DFT results

## clean molybdenum (110) surface, reaction [O]* + Mo(CO)6 → [O]Mo(CO)5* + CO at a full inhibitor layer of butanoic acid (bound by nPrCOOH → C4H7O* + O* + ½ H2; 3.9 per nm²), simulation cell cross-section 1.54 nm²
optB88-vdW//r²SCAN+rVV10 results
remark: not checked against measurements
reaction energy from the separated reactants to the adsorbed products: 0.70 eV

## the reaction AlH2* → AlH* + H* on Rh(111)
optB88-vdW//rev-vdW-DF2 results
remark: this method puts whole depositions too far uphill; a bond is so stretched that an adsorbate may be little more than its pieces
ΔE_rxn (species adsorbed separately): -0.04 eV

## the reaction Ru(Cp)* → Ru(cyclo[CCHCHCHCH])* + H* on Ru(10-15)
rev-vdW-DF2 results
remark: this method puts whole depositions too far uphill
ΔE_rxn (species adsorbed separately): 0.06 eV

## dissociation of adsorbed CH3C(N)NCHO into adsorbed CH3C(N)NCO and H on Cu(111)
rev-vdW-DF2 results
remark: not checked against measurements
ΔE_rxn (species adsorbed separately): 0.53 eV

## clean tungsten (110) surface, reaction Ru(tmm)(CO)3 → C7H5O3Ru* + H* (by C-H scission; Ru(tmm)(CO)3 = tricarbonyl(trimethylenemethane)ruthenium), simulation cell cross-section 1.13 nm²
RPBE//r²SCAN+rVV10 results
remark: not checked against measurements
reaction energy from the separated reactants to the adsorbed products: -3.38 eV

## bare TiN(100) slab, reaction IiPr → C9H15N2* + H* (by C-H scission, with the H going to the surface's N; IiPr = 1,3-diisopropylimidazol-2-ylidene), simulation cell cross-section 1.16 nm²
optB88-vdW//r²SCAN+rVV10 results
remark: not checked against measurements
reaction energy from the separated reactants to the adsorbed products: -0.85 eV

## decomposition of surface-bound CHCCH to surface-bound CHC and CH on silicon-terminated CoSi2(111)
r²SCAN+rVV10//rev-vdW-DF2 results
remark: not checked against measurements
ΔE_rxn (species adsorbed separately): 0.89 eV

## α-cristobalite SiO2(101) with 4.9 single silanols per nm², reaction O-AlMe(OiPr)* → O-AlHMe* + Me2C=O (β-hydride elimination; following O-H* + AlMe2(OiPr) → O-AlMe(OiPr)* + CH4; the grafted Al is bonded to one O and one OH of the surface), 1.63 nm² cell
HSE06-D3(BJ)//r²SCAN+rVV10 results
remark: not checked against measurements
E_rxn to fully separated products: 2.69 eV
reaction energy to separated products at the most favorable site found: 2.56 eV
energy of reaction to the adsorbed products (desorption not included): 1.88 eV
product desorption energy: 0.81 eV

## elementary step CH3OH* + * → CH3* + OH* on Ir(211)
RPBE//rev-vdW-DF2 results
remark: not checked against measurements
ΔE_rxn (species adsorbed separately): -1.12 eV

## the reaction AlF2I* → AlFI* + F* on Al/Rh-terminated RhAl(110)
rev-vdW-DF2 results
remark: this method puts whole depositions too far uphill; a pose with a barely broken bond is lower
ΔE_rxn (species adsorbed separately): 0.38 eV

## amorphous HfO2 with 6.7 OH per nm², reaction O-H* + O-Hf(NEtMe)3* → (O)2Hf(NEtMe)2* + HNEtMe (later ligand exchange; following O-H* + Hf(NEtMe)4 → O-Hf(NEtMe)3* + HNEtMe; the grafted Hf is bonded to two O and one OH of the surface), 1.19 nm² cell
HSE06-D3(BJ)//r²SCAN+rVV10 results
remark: not checked against measurements; one patch of a glass that a learned potential made
reaction energy to separated products at the most favorable site found: 0.57 eV
energy of reaction to the adsorbed products (desorption not included): -0.19 eV

## the reaction Al(Cp)* → Al* + (Cp)* on Al/Ni-terminated NiAl(110)
r²SCAN+rVV10//rev-vdW-DF2 results
remark: this method puts whole depositions too far uphill
ΔE_rxn (species adsorbed separately): 1.30 eV